Calculated properties

r2SCAN+rVV10 predicts that Na4CuO4 [#87] (remark: the magnetic order is undecided) has a net spin moment of 0.1 μ_B/atom.